DFT results

crystal	symmetry	case	functional	remark	result
baddeleyite-type HfO2	-	F–H complex (F_i–H_i), charge 0, atom: Hf with 7 O at 2.05 to 2.35 Å and 1 F at 2.31 Å, 2.3 Å from the defect	HSE06 ΔSCF on r2SCAN geometries	such values missed their lab check, which had only other elements; the frozen core may make Hf's shifts 10 to 20% too large	Hf 4f BE shift vs. pristine crystal 0.35 eV
m-phase HfO2(001) on an amorphous SiO2 layer	-	added Hf atom (bonded to 6 O at 1.98 to 2.22 Å; 1.1 Å into the amorphous SiO2 from the interface) at interstitial Hf (charge 0; 1.1 Å into the amorphous SiO2 from the interface) in a stack	HSE06 ΔSCF	atoms' shifts narrowly missed their lab check; one small model of the interface; includes a wider rearrangement of the stack; atoms move off their sites; the frozen core made Hf's shifts 21% too large in test molecules; includes this model's interface dipole	Hf 4f BE shift vs. the mean BE inside defect-free m-HfO2 0.12 eV
sandwich of non-crystalline HfO2 between TiN(001) slabs (oxygen content raised by 5.2 atoms per nm²)	-	Hf atom (bonded to 6 O at 1.97 to 2.33 Å and 1 N at 2.54 Å; 2.5 Å into the amorphous HfO2 from the electrode's outer plane) in a stack	PBEsol ΔSCF on r2SCAN geometries	atoms' shifts narrowly missed their lab check; one small model of the interface; the stack has a lower, rebuilt form; the shift's zero is unsure by a few tenths of an eV; the frozen core made Hf's shifts 21% too large in test molecules	Hf 4f BE shift (reference: mean peak position in amorphous HfO2, 3–5.5 Å from the metal) -0.41 eV; initial-state contribution to the Hf 4f core-level shift relative to the mean line in the amorphous HfO2 at 3 to 5.5 Å from the metal -0.29 eV; Hf 4f final-state shift vs. the mean BE in a-HfO2 at 3–5.5 Å from the metal -0.12 eV
ordered Hf0.5Zr0.5O2	Pc, No. 7	substitutional Mg impurity at the Hf site (Mg_Hf), polar orthorhombic phase, Hf and Zr in alternate (001) planes, charge -2, atom: Hf with 7 O at 2.05 to 2.28 Å, 3.6 Å from the defect	PBEsol ΔSCF on r2SCAN geometries	such values missed their lab check, which had only other elements; the frozen core may make Hf's shifts 10 to 20% too large	Hf 4f BE shift vs. pristine crystal -0.40 eV